| formula | symmetry | case | theory | remark | result | lab value |
|---|---|---|---|---|---|---|
| Ag2Te2O7 | Imma | (001) in-plane biaxial strain of -0.75% | MACE-MPA-0 (machine-learned potential) | - | energy difference ΔE with respect to the unstrained lattice 0.865 meV/atom; mean in-plane stress (negative in compression) -1.364 GPa | - |
| PbCd2SeTe2 | I4/mmm | lattice parameters set to PbGe2SeTe2 values | DFT-PBEsol | - | DOS near E_F (about ±0.2 eV) 0.314 states/eV per atom | - |
| K2PtCl6 | P4/mnc | - | DFT-PBEsol | - | direction-averaged hole mass m_h (harmonic mean) 2.617 m_e | - |
| PtPdGeSi | Pm | - | SevenNet-l3i5 (machine-learned potential) | - | E_form -0.56 eV per atom | - |
| Zr2IrCo | R-3m | shear strain of +0.75% between the [110] and [001] directions | DFT-HSE06 | - | DOS near E_F (about ±0.4 eV) 0.336 states/eV per atom; largest local spin magnetic moment μ_spin 1.851 μ_B | - |
| Hf2Sn3S4Se6 | P3m1 | +1.5% equibiaxial strain in (0001), other strain components zero | r²SCAN+D3(BJ) | - | effective mass of electrons 0.56 m_e | - |
| Ti3ZrO8 | P-42m | - | DFT-PBEsol | - | ρ_calc 5.009 g/cm^3; avg. NN distance r_NN 1.906 Å; lattice constant a 4.847 Å; unit-cell parameter c 5.120 Å; mean distance d_avg of the 4 nearest atoms from the Ti site 1.900 Å | - |
| MnPt2Zn | R-3m | - | DFT-r2SCAN | - | ρ_calc 14.52 g/cm^3; avg. NN distance r_NN 2.663 Å; lattice constant a 4.351 Å; unit-cell parameter c 10.68 Å; mean distance d_avg of the 8 nearest atoms from the Pt site 2.666 Å | - |
| GeSi7 | Cm | +0.8% biaxial strain in the (010) plane | GFN1-xTB (tight binding) | - | cell volume per atom 22.5 Å³/atom | - |
| SrCu2O4 | I4_1/a | - | DFT-r2SCAN | - | median of the optical transition energies 2.870 eV | - |
| Ag2Li2TiS4 | Cm | - | PET-OMat-S (machine-learned potential) | - | bulk modulus 32 GPa | - |
| VMoSiC3 | P3m1 | - | DFT-r2SCAN | - | ρ_calc 5.088 g/cm^3; avg. NN distance r_NN 1.928 Å; lattice constant a 3.104 Å; unit-cell parameter c 8.252 Å; mean distance d_avg of the 4 nearest atoms from the Mo site 2.049 Å | - |
| C8H20AsLiO4 | C2/c | external pressure of 12 GPa | r²SCAN+D3(BJ) | - | magnetic moment 0.06 μB per atom | - |
| Y3CuSe6 | P-1 | +1% [001] uniaxial strain | DFT-r2SCAN | - | cell volume per atom 25.4 Å³/atom | - |
| Ti3Ag3Au | Cmmm | -2.4% biaxial strain in the (010) plane, other dimensions held | DFT-PBEsol | - | avg. NN distance r_NN 2.701 Å; min. Au–1NN distance 2.688 Å; largest Au–ligand distance in the first coordination shell 3.235 Å | - |
| CeAuOS | Cmme | shear strain of +5.4% between the [010] and [001] directions | PET-OMat-S (machine-learned potential) | - | energy difference ΔE with respect to the unstrained lattice 2.182 meV/atom; τ 0.727 GPa | - |
| Cr2NbWN4 | P3m1 | +1.6% biaxial strain in the (0001) plane, other dimensions held | DFT-PBEsol | - | calculated bandgap energy 0.00 eV | - |
| ZrSiS4 | I4_1/amd | - | DFT-r2SCAN | - | elastic stiffness c33 228.5 GPa; elastic stiffness c44 50.56 GPa; isotropic Poisson ratio (VRH) 0.286; aggregate compressional wave velocity V_P 6.725 km s⁻¹; polycrystalline shear wave velocity 3.684 km s⁻¹; Θ_D (elastic) 441.6 K | - |
| CaCu2In | R-3m | - | DFT-PBEsol | - | minimum optical phonon frequency ω_min at the Γ point (imaginary modes negative) 61.23 cm⁻¹ | - |
| TiRuAl2 | F-43m | (111) in-plane biaxial strain of +0.75% | DFT-r2SCAN | - | effective mass of electrons 0.42 m_e | - |
| Ag2CdSiSTe3 | Cm | Cm order with 67% unlike pairs | DFT-HSE06 | - | cell volume per atom 29.1 Å³/atom | - |
| LiTaO3 | P4/mbm | - | GW (G0W0 from PBE) | - | calculated bandgap energy 3.61 eV | LiTaO3 (R3c): band gap 4.7 eV |
| Co3Pt8 | C2/m | - | EAM (force field) | - | modulus of rigidity (Hill average) 73.19 GPa; Hill Young's modulus E_H 201.3 GPa; isotropic Poisson ratio (VRH) 0.376; aggregate compressional wave velocity V_P 4.408 km s⁻¹; polycrystalline shear wave velocity 1.968 km s⁻¹; Θ_D (elastic) 275.1 K | - |
| YLa3O6 | R-3 | - | DFT-r2SCAN | - | elastic stiffness c33 112.0 GPa; elastic stiffness c44 45.55 GPa; isotropic Poisson ratio (VRH) 0.277; aggregate compressional wave velocity V_P 5.398 km s⁻¹; polycrystalline shear wave velocity 2.996 km s⁻¹; Θ_D (elastic) 381.7 K | - |
| AuCd5Ga4 | R-3m | lattice parameters set to AuZn5Ga4 values | DFT-PBEsol | - | calculated bandgap energy 0.00 eV | - |
| C2H6Cl5SeTa | Cmc2_1 | - | PET-MAD-S 1.6+D3(BJ) (machine-learned potential) | - | cell volume per atom 17.4 Å³/atom | - |
| Zn2Cd2S2SeTe | Ama2 | - | DFT-PBEsol | doubtful: the gap is so narrow that the bands may be inverted | effective mass of electrons 0.09 m_e | - |
| BaInAlO4 | I4mm | - | DFT-PBEsol | - | ρ_calc 6.291 g/cm^3; avg. NN distance r_NN 1.981 Å; lattice constant a 3.691 Å; unit-cell parameter c 13.30 Å; mean distance d_avg of the 9 nearest atoms from the In site 2.501 Å | - |
| GeAt2 | P6_3mc | - | MS2 | - | effective mass of electrons 0.17 m_e | - |
| Cd2MnO3 | P-3m1 | - | PET-OMat-S (machine-learned potential) | without LO-TO splitting | maximum zone-center phonon frequency (no LO-TO splitting) 431 cm⁻¹ | - |
| AgCd2GaTe4 | Pm | - | PET-MAD-S 1.6 (machine-learned potential) | - | minimum optical phonon frequency ω_min at the Γ point (imaginary modes negative) 15.42 cm⁻¹ | - |
| Rb3KCu2Sb2 | Pm | -2.4% uniaxial strain along [100] | DFT-r2SCAN | - | effective mass of electrons 0.48 m_e | - |